Simulation summary

Compound; Case; Method; Remark; Result
unsupported (110) nanosheet comprising 8 cationic layers of m-HfO₂ (P21/c); H₂O uptake: 2 per 38 Å² per face; one-shot HSE06 on r2SCAN+rVV10 orbitals and geometries; "not checked against measurements; sensitive to the arrangement of H; the k-mesh can miss a band edge"; bulk-referenced electron affinity (average of the two surfaces) 0.72 eV
a free-standing (110) film of 8 cation layers cut from polar orthorhombic (Pca21) ZrO2; polar axis c, at +3% biaxial strain, bare; r2SCAN+rVV10; "not checked against measurements; the k-mesh can miss a band edge"; bulk-referenced electron affinity (average of the two surfaces) 1.83 eV
freestanding Hf₀.₅Zr₀.₅O₂ membrane with (011) faces and 8 cation layers, derived from the polar oIII polymorph (Pca2_1); polar along c, Hf and Zr ordered in alternate layers, after adsorption of 3 HCl on each face of the 37 Å² cell; r2SCAN+rVV10; "not checked against measurements; it may have no barrier to the lower form; some molecules are loosely bound and turn easily; sensitive to the arrangement of H; only metastable; the k-mesh can miss a band edge"; "electron affinity from the bulk CBM at the positive polar surface 3.19 eV; electron affinity χ of the negatively poled surface, referenced to the bulk conduction band minimum 5.39 eV"
substrate-free ultrathin film of anatase-type TiO₂ (parent space group I41/amd, (112) orientation, 10 cation layers); no adsorbates; one-shot HSE06 on r2SCAN+rVV10 orbitals and geometries; "not checked against measurements; one-shot gaps come out too wide in this compound; the k-mesh can miss a band edge"; "mean electron affinity of the two faces 4.75 eV; calculated electronic band gap (counting any surface states) 4.11 eV"